Simulation summary

At the BEEF-vdW on rescaled rev-vdW-DF2 geometries level, Ir substituting for one Al atom at a depth of 2.1 Å in Al/Ru-terminated RuAl(110) (remark: the same calculation in rev-vdW-DF2 missed its lab check on pure metals) shows a substitutional energy of Ir at the Al site (μ_Ir and μ_Al from the pure solids) of 2.04 eV and a segregation energy ΔE_seg referenced to a like site 4.2 Å beneath the surface (negative values favour this site) of -0.07 eV.

According to r2SCAN, vacancy-mediated Fe diffusion in TiC in Fm-3m (substituting for Ti, as a complex with a vacant Ti site) has a Bader charge of Fe in the lowest-energy configuration of 0.96 e, a magnetic moment of Fe in the lowest-energy state of 2.45 Bohr magnetons, a ΔV_rel (ground state) of -4.1 Å^3 and a nearest iron-carbon separation in the lowest-energy state of 1.99 Å.

At the rev-vdW-DF2//r²SCAN+rVV10 level, the reaction In(OH)2* + F* + H2O(g) → In(OH)3* + HF(g) at a top In atom (originally bonded to 6 F) on InF3(01-12) (1.17 nm² cell) (remark: not checked against measurements) shows a reaction energy of the ligand's uptake of 0.05 eV.

At the RPBE-D3//r²SCAN+rVV10 level, HCOOH(ads) on bare β-phase Si3N4(0001) (0.67 intact molecules per nm²) (remark: not checked against measurements; the surface is metastable, as it has a lower form; at best metastable, as a reacted form is lower in r2SCAN+rVV10) shows an adsorption energy, negative when adsorption is favourable of -2.21 eV.

According to r2SCAN, Si-substituted BP (F-43m, 1.56% Si occupancy on the B site, 6.7×10²⁰ cm⁻³) (periodic charge-neutral doping, pristine r2SCAN lattice constants, SOC not included) (remark: not checked against measurements) has a band velocity at the Fermi surface normalized to the undoped band's (corrected for the dopant array's band folding) of 0.99, a retained spectral weight (unfolded band, Fermi surface) of 97 %, a fraction of the band's weight on silicon at the Fermi surface of 2.3 % and a fraction of the band on the replaced host atom prior to doping, at the Fermi surface of 0.6 %.

At the LAK with a full core hole on r²SCAN geometries level, an O atom (neighbours Ga at 1.83 Å (which has 4 O), Ga at 2.01 Å (5 O), In at 2.24 Å (5 O); 3.27 Å from the defect) at an O vacancy (charge 0; the missing O was bonded to 2 In and 2 Ga; nearest metals In at 2.0 Å, In at 2.0 Å, Ga at 2.1 Å, Ga at 2.5 Å and Ga at 3.1 Å) in amorphous In-Ga oxide (In:Ga = 1:5) (1 eV broadening, energy scale calibrated to ZnO's measured peak) (remark: not checked against measurements; a learned potential made the glass) shows a maximum cross-section σ_max of the 1st of 2 O K-edge absorption peaks of 1.23 Mb and an O K-edge XAS peak cross-section (peak 2 of 2) of 0.65 Mb.

At the PBEsol on HSE06 geometries level, Si replacing In adjacent to O replacing P in InP (charge +1, spin 1/2, about Cs symmetry, nucleus: O with 1 Si at 1.62 Å and 1 In at 2.27 Å, part of the defect, 3.2 Å from the atom with the most spin) (remark: this charge is never the stable one) shows an a_iso(¹⁷O) of -116 MHz, a ¹⁷O anisotropic hfi parameter (A∥ − a)/2 of -4.10 MHz, an oxygen-17 quadrupole coupling constant (QCC) of -4.41 MHz and a spin density integrated over the atom's Voronoi cell of 0.080 electrons.

According to PBEsol ΔSCF on r²SCAN+rVV10 geometries, a C atom (in a molecule with no bond to the surface; bonded to 3 H and Si; one of 6 alike) of intact adsorbed SiMe3(NHSiMe3) on bare, unpassivated (100) MgO (areal coverage of 0.71 per square nanometer) (remark: its lab check passed, but had no case like this) has a BE(C 1s) relative to E_vac of the surface prior to adsorption (single-line experimental calibration) of 288.81 eV.

According to rev-vdW-DF2//r²SCAN+rVV10, the etch step (*Ge)(*GeH)2GeF + HCl(g) → (*GeH)2GeClF + *GeH (HCl breaking the Ge-Ge back bond) on hydrogen-terminated germanium (110) with one Ge-H bond per top-layer atom (periodic slab with a lateral area of 1.36 nm²) (remark: r2SCAN+rVV10 missed its lab check on barriers) has a forward barrier from the adsorbed state of 1.66 eV, a relative TS energy (separated reactants = 0) of 1.35 eV and an activation energy of the reverse reaction of 1.57 eV.

According to LAK on r²SCAN geometries, an O atom (bonded to 2 Ga and 1 Zn; 3.79 Å from the defect) at interstitial H (charge -1; as H on metal; nearest metals Zn at 1.7 Å, Ga at 1.9 Å, Zn at 2.1 Å, Ga at 2.4 Å and Zn at 2.9 Å) in amorphous indium gallium zinc oxide with an atomic ratio of In:Ga:Zn = 1:3:6 (remark: such values missed their lab check; a learned potential made the glass; usually not the lowest form at this charge) has a ¹⁷O quadrupolar coupling constant C_Q of 4.44 MHz.

According to r²SCAN+rVV10, the etch step (*Si)2(*SiCl)SiCl + Cl2(g) → (*Si)2SiCl2 + *SiCl2 (Cl2 breaking the Si-Si dimer bond; biaxially strained by +2%) on Si(100)-(2×1), with one Cl on each dimer atom (1.23 nm² cell) has an out-of-plane dipole change per cell with the reaction products still adsorbed (relative to the surface before reaction, positive outwards) of 0.03 e Å.

According to HSE06, interstitial Ga atom in the vicinity of the a-Al2O3/a-InGa3Zn2O8 interface (1.3 Å into the amorphous InGa3Zn2O8 from interface 1, bonded to 4 O at charge +3, bonded to 1 Ga + 3 O at charge +1) (remark: one site in one model; one charge is only metastable; includes a wider rearrangement of the stack; the defect moves or rebonds away from this site; not converged with the cell's size; an unsure charge correction; this method missed its lab check; includes rebonding) has a vertical trap level ET − EV(a-InGa3Zn2O8) for charge +2 → +3 of 1.07 eV, an ionic relaxation energy in charge state +3 after a vertical transition from charge state +2 of 3.49 eV and a mass-weighted distortion ΔQ (+3/+2) of 17.1 amu^½ Å.

According to transition-state theory with Eckart tunneling on r²SCAN-D4//ωB97X-D3(BJ), the gas-phase protolysis AlH2(CH3) + H2 → AlH3 + CH4 (remark: the same calculation in ωB97M-V missed its lab check on rates) has a log10 k at 100 °C (high-pressure limit, k in cm³ molecule⁻¹ s⁻¹) of -24.4, a log10 k at 200 °C (high-pressure limit, k in cm³ molecule⁻¹ s⁻¹) of -22.0, a log10 k at 300 °C (high-pressure limit, k in cm³ molecule⁻¹ s⁻¹) of -20.3 and a log10 k at 400 °C (high-pressure limit, k in cm³ molecule⁻¹ s⁻¹) of -19.1.

At the RPBE on rescaled r²SCAN geometries level, an isolated [001] wire in vacuum, 0.95 nm in diameter, of PtSi in Pnma (modeled as a periodic Pt14Si14 cell of 28 atoms) (remark: not checked against measurements; partly reconstructed from the ideal cut) shows a per-atom excess energy E_exc vs. bulk (0 K) of 0.542 eV/atom and a surface excess energy based on nominal area at 0 K of 1.34 J/m2.

According to rev-vdW-DF2 with HSE06 band edges, an interstitial Ti atom in zinc-blende ZnS (Δμi = 0 for all elements, relative to the elemental phases) (remark: a lower state may be missing; not checked against measurements) has a ΔHf (EF = E_VBM + Eg/2) of 1.97 eV and a thermodynamically stable charge state at EF = E_VBM + Eg/2 of 2 e.

At the DD-RSH-CAM level, Au replacing Zn in ordered Mg0.5Zn0.5O in Pmc2_1 (ordered phase of the alloy) (remark: spin-orbit coupling matters here, and is left out; less sure for a partly filled d or f shell; the host's gap may be too wide; this method missed its lab check) shows a (2+/+) double donor level above the valence band of 1.87 eV, a (2+/+) double donor level below the conduction band of 3.86 eV, a (+/0) donor level above the valence band of 2.55 eV, a (+/0) donor level below the conduction band of 3.18 eV, a (0/-) acceptor level above the valence band of 3.40 eV and a (0/-) acceptor level below the conduction band of 2.33 eV.